First-principles data

rhombohedral K₂ScTlCl₆ [R3] by hybrid DFT (HSE06) => calculated widest gap near the Fermi level 4.768 eV, calculated gap between filled and empty levels 4.768 eV
orthorhombic CaCuPtO₄ [Imma], neutral Pt vacancy (V_Pt), 28-atom host supercell by TPSS (remark: doubtful: the moment doesn't fit the electron count, so bands are partly filled on this k-mesh) => calculated widest gap near the Fermi level 0.314 eV, calculated gap between filled and empty levels 0.000 eV
monoclinic Ge₇Si₉ [Cm], Si-site P (P_Si) (site 7 of 9), 5.56% P-doped by hybrid DFT (HSE06) => calculated widest gap near the Fermi level 0.857 eV, calculated gap between filled and empty levels 0.000 eV
GeSi7 [C2/m] by DFT (r2SCAN) => calculated widest gap near the Fermi level 0.530 eV, calculated gap between filled and empty levels 0.530 eV